DFT results

Q: What does HSE06 on r2SCAN geometries give for an In atom (bonded to 5 O; to 6 O without the defect; 3.67 Å from the defect) at interstitial H (charge -1; as a hydroxyl; nearest metals In at 2.4 Å, In at 2.5 Å, In at 2.5 Å, In at 2.6 Å and Ga at 3.0 Å) in amorphous ternary oxide containing indium and gallium in a mole ratio of 2 to 1 (remark: such values missed their lab check, which had only other elements; a learned potential made the glass; metals trap two of the electrons, and in HSE06 such forms are almost never as stable as charge +1; includes a lasting rearrangement of the glass)?
A: The ¹¹⁵In quadrupole coupling C_Q (eQV_zz/h) is 219 MHz.

Q: What does LAK on r2SCAN geometries give for an In atom (bonded to 5 O; 3.28 Å from the defect) at interstitial H (charge +1; as a hydroxyl; nearest metals In at 2.6 Å, In at 2.8 Å, In at 2.9 Å, In at 2.9 Å and In at 3.1 Å) in amorphous ternary oxide containing indium and zinc in a mole ratio of 5 to 1 (remark: such values missed their lab check, which had only other elements; a learned potential made the glass)?
A: The ¹¹⁵In quadrupole coupling C_Q (eQV_zz/h) is 317 MHz.

Q: What does LAK on r2SCAN geometries give for an In atom (bonded to 6 O; 3.31 Å from the defect) at an O vacancy (charge 0; the missing O was bonded to 1 In, 1 Ga and 1 Zn; nearest metals In at 1.8 Å, Ga at 2.5 Å, Zn at 2.6 Å, Zn at 2.7 Å and In at 3.3 Å) in amorphous phase of In-Ga-Zn-O with 3:2:1 cation stoichiometry (remark: such values missed their lab check, which had only other elements; a learned potential made the glass; it may ionize in a larger cell; the sign means little, as η is near 1)?
A: The ¹¹⁵In quadrupole coupling C_Q (eQV_zz/h) is 177 MHz.

Task: estimate the LAK on r2SCAN geometries result for an In atom (bonded to 5 O at 2.03 to 2.64 Å) in amorphous ternary oxide containing indium and zinc in a mole ratio of 2 to 1 (quenched structure 6, no defects) (remark: such values missed their lab check, which had only other elements; a learned potential made the glass).
Answer: ¹¹⁵In quadrupole coupling C_Q (eQV_zz/h) -138 MHz

Task: estimate the r2SCAN meta-GGA result for an In atom (bonded to 5 O and 1 H; to 6 O without the defect; 2.11 Å from the defect) at interstitial H (charge -1; as H on metal; nearest metals Ga at 1.7 Å, In at 2.1 Å, Ga at 2.5 Å, Ga at 3.1 Å and Ga at 3.4 Å) in amorphous ternary oxide containing indium and gallium in a mole ratio of 1 to 2 (remark: such values missed their lab check, which had only other elements; a learned potential made the glass; usually not the lowest form at this charge).
Answer: ¹¹⁵In quadrupole coupling C_Q (eQV_zz/h) -287 MHz and electric field gradient asymmetry parameter 0.39

Task: estimate the r2SCAN meta-GGA result for an In atom (neighbours O at 2.09, 2.09, 2.15, 2.17 and 2.19 Å; H at 1.92 Å; nearest metal In at 3.02 Å; 1.92 Å from the defect) at interstitial H (charge -1; as H on metal; nearest metals In at 1.9 Å, In at 1.9 Å, In at 2.4 Å, In at 3.1 Å and In at 3.2 Å) in amorphous In-Ga oxide (In:Ga = 3:1) (remark: such values missed their lab check, which had only other elements; a learned potential made the glass; usually not the lowest form at this charge).
Answer: ¹¹⁵In quadrupole coupling C_Q (eQV_zz/h) -143 MHz and electric field gradient asymmetry parameter 0.52